First-principles data

With r2SCAN+rVV10, we obtain for ordered W0.25Mo0.75Te0.5Se1.5 [P-6m2] a shortest Mo–Se bond length of 2.54 Å and a shortest W–Te bond length of 2.70 Å.
Calculations on Rb2U3MoO12 [C2/m] with r2SCAN+U shifted to the HSE06 gap yield a refractive index at 589 nm at 43° to the c axis of 2.21, a refractive index n along [010] at λ = 589 nm of 2.33 and a n(589 nm) at 11° from the a axis of 2.64.
With r2SCAN, we obtain for Ag2Cr2O7 [P-1] an elastic stiffness C44 of 18.2 GPa, an elastic stiffness C55 of 18.2 GPa, an elastic stiffness C66 of 19.6 GPa, an elastic stiffness C14 of 7.2 GPa, an elastic stiffness C15 of 7.2 GPa and an elastic stiffness C16 of -13.9 GPa.
Calculations on MnNi4In [F-43m] with r2SCAN yield a magnetization M of 0.95 μ_B/atom.
Calculations on La2Pt3AgAl4 [P-4m2] with r2SCAN yield an unscreened intraband plasma energy of 4.25 eV, a lowest bare plasma energy over all polarisations of 2.84 eV, a position of the lowest plasmon resonance of 13.27 eV, a LSPR quality factor −ε′/ε″ (λ = 633 nm) of 0.58, an opaque-surface solar absorptance α_sol of 37 % and a daylight transmission at 10 nm thickness of 34 %.
With r2SCAN, we obtain for TiNi14Cu [P4/mmm] a mean atomic volume of 10.8 Å³ per atom.
Calculations on V5MoSb2 [P-4m2] with r2SCAN yield an interband imaginary permittivity ε″ at 0.5 eV of 64, an interband imaginary permittivity ε″ at 0.75 eV of 44, an interband imaginary permittivity ε″ at 1 eV of 39, an interband imaginary permittivity ε″ at 1.25 eV of 44, an interband imaginary permittivity ε″ at 1.5 eV of 43 and an interband imaginary permittivity ε″ at 2 eV of 36.
Calculations on Ta3Mo [P4/nmm] with r2SCAN yield an average imaginary part of the interband relative permittivity (800–2500 nm) of 26.
With r2SCAN, we obtain for Ba2Mg3Ag [R-3m] a mean net atomic charge of Ba from Bader analysis of 0.96 e, a mean net atomic charge of Mg from Bader analysis of -0.13 e and a mean net atomic charge of Ag from Bader analysis of -1.55 e.
Calculations on Ba3Ga2SnGe [Imm2] with r2SCAN yield a volume-specific absorption cross-section σ_abs/V of a small sphere in H₂O (400–700 nm) of 13 μm²/μm³ and a volume-specific absorption cross-section σ_abs/V of a small sphere in H₂O (700–1350 nm) of 4.6 μm²/μm³.
Calculations on ordered Mg2In0.5Ga0.5 [C2/m] with r2SCAN yield an average Bader volume of Mg of 9.4 Å^3, an average Bader volume of In of 46.7 Å^3 and an average Bader volume of Ga of 42.8 Å^3.
With HSE06, we obtain for ordered AgAlSe0.5S1.5 [C2] a computed band gap E_g of 2.92 eV.
With r2SCAN, we obtain for LaYSi [I4/mmm] a magnetic moment at the La site of 0.25 Bohr magnetons, a magnetic moment at the Y site of 0.15 Bohr magnetons and a magnetic moment at the Si site of -0.05 Bohr magnetons.
Calculations on La3Mn2Si2N3 [I4/mmm] with r2SCAN (remark: metallic, and in good metals electrons carry most of the heat) yield a bulk-to-shear modulus ratio of 1.63, a speed of sound (longitudinal) of 5.80 km s⁻¹, a transverse sound velocity of 3.37 km s⁻¹, a mean sound speed of 3.74 km s⁻¹, a Debye temperature of 436 K and a κ_L,min of 1.1 W/m-K.
With r2SCAN+rVV10, we obtain for the 121Sb Mössbauer spectrum of CaCuSbTe3 [P21/m] an isomeric shift of Sb referred to InSb of -6.98 mm/s, a nuclear quadrupole coupling constant of antimony of 2.83 mm/s, a Sb-site V_zz of -6.46 ×10²¹ V/m² and a η_Q(Sb) of 0.64.
With r2SCAN, we obtain for CaIrCuGe2 [I-4m2] an interband imaginary permittivity ε″ at 0.5 eV of 55, an interband imaginary permittivity ε″ at 0.75 eV of 46, an interband imaginary permittivity ε″ at 1 eV of 32, an interband imaginary permittivity ε″ at 1.25 eV of 18, an interband imaginary permittivity ε″ at 1.5 eV of 12 and an interband imaginary permittivity ε″ at 2 eV of 6.1.